First-principles data

omega-titanium, (0001)-oriented surface, 13.0-Å-thick slab by DFT (PBE) => near-Fermi-level density of states (DOS, window half-width ≈ 0.2 eV) 1.262 states/eV per atom
khatyrkite (Al2Cu), neutral interstitial nitrogen atom, supercell size: 24 atoms by DFT (PBEsol) => near-Fermi-level density of states (DOS, window half-width ≈ 0.4 eV) 0.316 states/eV per atom